DFT results

- bare diamond(100), with symmetric dimers (2×1), surface C atom (bonded to 3 C, and to Hf of the adsorbate; 0.2 Å above the adsorbate-free surface's top heavy atom) beside intact adsorbed HfCl4, coverage 0.99 per nm²: r²SCAN+rVV10 (remark: a lower magnetic state wasn't used) shortest bond length C-C 1.54 Å, longest bond length C-C 1.60 Å, bond length C-Hf (to the adsorbate) 2.33 Å
- hydroxylated anatase TiO2(001), with 4.7 terminal OH per nm², C atom (in C11H18OTi; bonded to 3 C and Ti; one of 5 alike) of the adsorbed product of the step O-H* + O-Ti(C5Me5)(OMe)2* → (O)2Ti(C5Me5)(OMe)* + MeOH (earlier: Ti(C5Me5)(OMe)3 binds at O-H and loses OMe as MeOH), coverage 0.78 per nm²: r²SCAN+rVV10 (remark: the real surface's full reconstruction is left out; the product may have lower forms) shortest bond length C-C 1.42 Å, longest bond length C-C 1.49 Å, bond length C-Ti 2.45 Å, height above the adsorbate-free surface's top heavy atom 2.5 Å
- adsorbate-free Ir (111) facet, C atom (in C11H10Co2O5; bonded to 2 C and 2 Co) of the adsorbed product of the step CCTBA → CO* + C11H10Co2O5* (CCTBA dissociates at its Co-C bond), coverage 0.98 per nm²: r²SCAN+rVV10 (remark: the product may have lower forms) shortest bond length C-C 1.33 Å, longest bond length C-C 1.51 Å, bond length C-Co 1.99 Å, height above the adsorbate-free surface's top heavy atom 3.9 Å